Simulation summary

* 2H-MoS2, vacancy-P pair (Vac_Mo–P_S), 2H polytype, at the measured lattice, charge -3, C1 but nearly Cs symmetry, local vibrational mode: the highest of 2, mainly a stretch of S-P: DFT-r2SCAN (remark: the structure may be metastable in r2SCAN) ω_harm 522 1/cm, harmonic frequency with ³⁴S substituted for ³²S at a site 2.08 Å from the defect's P 515 1/cm
* α-cristobalite SiO2(101) with 4.9 single silanols per nm², band of the Si-O stretch of O bonded to Hf and Si (mixed with the Hf-O stretch of O bonded to Hf and Si; one mode per cell) at the reacting site before the step Hf-O-H* + GaMe3 → Hf-O-GaMe2* + CH4 (earlier: HfCl4 binds at O-H and loses Cl as HCl, then H2O replaces the grafted group's Cl with OH, releasing HCl (three times)), 1.6 nm² cell: r2SCAN+rVV10 (remark: such values missed their lab check in r2SCAN+rVV10) harmonic vibrational wavenumber ν̃ 1051 1/cm, harmonic wavenumber with deuterium substituted for hydrogen 1046 1/cm